compound & symmetry & case & theory & remark & result \\
\hline
tetragonal RuCuAl$_4$ & I422 & aluminum-site silicon (Si$_{\mathrm{Al}}$), 1 in 16 & r2SCAN+rVV10 & - & density of states within about 0.4 eV of the Fermi energy 0.440 states/eV per atom \\
hexagonal BeZrB & P$\bar{6}$m2 & zirconium-site scandium (Sc$_{\mathrm{Zr}}$), 1 in 8 & r2SCAN & - & density of states within about 0.4 eV of the Fermi energy 0.399 states/eV per atom \\
hexagonal LiHg$_3$ & P6$_3$/mmc & under +1.2% of biaxial strain in the (0001) plane & r2SCAN & - & density of states within about 0.4 eV of the Fermi energy 0.294 states/eV per atom \\
SnTiSe$_4$ & - & tin-site indium (In$_{\mathrm{Sn}}$) in a sheet, 25% In & PBEsol & - & density of states within about 0.4 eV of the Fermi energy 0.334 states/eV per atom \\
hexagonal TaWSe$_4$ & P$\bar{6}$m2 & neutral vacant selenium site (Va$_{\mathrm{Se}}$) (next to 3 Ta), 24-atom cell & PBE+D3(BJ) & doubtful & density of states within about 0.4 eV of the Fermi energy 0.344 states/eV per atom \\
V4AlC3 MAX phase & P63/mmc & - & r2SCAN & - & density of states within about 0.4 eV of the Fermi energy 0.393 states/eV per atom \\
face-centered cubic palladium & - & - & r2SCAN & doubtful & density of states within about 0.4 eV of the Fermi energy 1.604 states/eV per atom \\
rhombohedral Ti$_7$WC$_4$ & R3m & neutral native carbon interstitial (C$_{\mathrm{i}}$), 24-atom cell & SCAN & - & density of states within about 0.4 eV of the Fermi energy 0.469 states/eV per atom \\
Ge2SbGaTe5 & P3m1 & - & r2SCAN & - & density of states within about 0.4 eV of the Fermi energy 0.341 states/eV per atom \\
W3Ge2Si4 & Fmm2 & neutral W vacancy (next to 2 Ge and 8 Si), 27-atom cell & TPSS & - & density of states within about 0.4 eV of the Fermi energy 0.190 states/eV per atom \\
trigonal Ti$_2$CrN$_3$ & P$\bar{3}$m1 & chromium-site niobium (Nb$_{\mathrm{Cr}}$), 1 in 4 & PBEsol & - & density of states within about 0.4 eV of the Fermi energy 0.453 states/eV per atom; spin polarization around the Fermi energy 6.15 %; net spin magnetic moment per cell 6.25 μB; largest atomic spin magnetic moment 2.098 μB \\
CoNi2Si6 & Immm & Sb substituting for Si (next to 2 Co and 2 Ni), 1 in 24 & PBEsol & - & density of states within about 0.4 eV of the Fermi energy 0.203 states/eV per atom \\